First-principles data

Crystal & Space group & System & Functional & Calculated band gap [eV] & expt. \\
\hline
ordered CdTe$_{0.75}$Se$_{0.25}$ & P$\bar{4}$3m, #215 & - & HSE06@PBE & 1.24 & - \\
KTlSe2 & I4/mcm & (100) surface, 12.0 Å film & DFT-HSE06 & 2.22 & - \\
V$_{2}$W$_{7}$ & P$\bar{3}$m1, #164 & (10$\bar{1}$0) surface plane, 11.4-Å-thick slab & DFT-HSE06 & 0.00 & - \\
Hf$_{5}$Te$_{4}$ & I4/m, #87 & (1 1 0) surface plane, 22.5-Å-thick slab & DFT-r2SCAN & 0.00 & - \\
ScInCS & P2/m, #10 & - & BEEF-vdW & 0.00 & - \\
Y$_{2}$HfGa$_{2}$ & - & (100) slab, ca. 14 Å thick, in the ordered crystal's own setting & HSE03 & 0.00 & - \\
MgTiAuAg & F$\bar{4}$3m, #216 & (1 1 0) surface plane, 6.8-Å-thick slab & DFT-PBEsol & 0.00 & - \\
La$_{4}$Te$_{2}$SeS & P2/m, #10 & - & SOGGA & 0.00 & - \\
ZrNbSn & I4/mmm, #139 & (0 0 1) surface plane, 15.4-Å-thick slab & DFT-HSE06 & 0.00 & - \\
InBi & Pmmn & (010) surface, 14.1 Å film & HISS+SOC & 0.00 & - \\
Mg$_{3}$RhPt$_{2}$ & P$\bar{3}$m1, #164 & - & optB88-vdW & 0.00 & - \\
Ti8Ir2Ga & C2/m & (001) surface, 11.9 Å film & HISS & 0.00 & - \\
Ta$_{4}$GaGeC$_{2}$ & P$\bar{6}$m2, #187 & - & DFT-HSE06 & 0.00 & - \\
Cd$_{4}$HgS$_{4}$Te & Imm2, #44 & - & HSEsol & 0.97 & - \\
SrCoZnP & P4/nmm & (101) surface, 3.5 Å film & DFT-HSE06 & 0.00 & - \\
Sr$_{2}$Sb$_{2}$Te & I4/mmm, #139 & - & v2-sregTM & 0.00 & - \\
Sc$_{2}$Pd$_{2}$Sn & P4/mbm, #127 & (1 0 0) surface plane, 11.2-Å-thick slab & DFT-r2SCAN & 0.00 & - \\
TaMo$_{6}$ & I4/mmm, #139 & - & HISS & 0.00 & - \\
Zn$_{2}$GeTe$_{4}$ & I$\bar{4}$2m, #121 & (1 0 1) surface plane, 16.0-Å-thick slab & HSEsol & 1.56 & - \\
ZrAuAl$_{2}$ & Cmcm, #63 & (0 0 1) surface plane, 13.4-Å-thick slab & DFT-HSE06 & 0.00 & - \\
ZrNb$_{2}$VN$_{4}$ & Imm2, #44 & (1 0 0) surface plane, 4.5-Å-thick slab & DFT-r2SCAN & 0.00 & - \\
Zr$_{2}$Ni$_{2}$Sn & P4$_{2}$/mnm, #136 & (1 0 0) surface plane, 3.5-Å-thick slab & DFT-HSE06 & 0.00 & - \\
ordered Cd$_{0.75}$Hg$_{0.25}$Te & P3m1, #156 & (11$\bar{2}$0) surface plane, 6.9-Å-thick slab & DFT-HSE06 & 2.30 & Cd0.75Hg0.25Te (alloy, F-43m): optical gap = 1.03 eV (film, electrodeposited, annealed at 300 C, optical absorption) \\
NbVO$_{4}$ & Pmc2$_{1}$, #26 & - & LDA+U & 1.13 & - \\